## orthorhombic TaMoRu₂Au₂ (space group Amm2, No. 38)
vdW-DF-C09 results
remark: doubtful: it includes the strain energy of another functional's geometry
mixing enthalpy with respect to I4mm TaRuAu and I4mm MoRuAu: 13.70 meV per atom

## orthorhombic TaMo₃Ru₄Au₄ (space group Imm2, No. 44)
MACE-MPA-0 (machine-learned potential) results
remark: doubtful: the cell and its end members may not have kept one structure
mixing enthalpy with respect to I4mm TaRuAu and I4mm MoRuAu: 8.397 meV per atom

## orthorhombic Ta₃MoRu₄Au₄ (space group Imm2, No. 44)
DFT (r2SCAN) results
remark: doubtful: the cell and its end members may not have kept one structure
mixing enthalpy with respect to I4mm TaRuAu and I4mm MoRuAu: 12.81 meV per atom